V4Rh5As5 [I-4] by r²SCAN => theoretical Eg 0.63 eV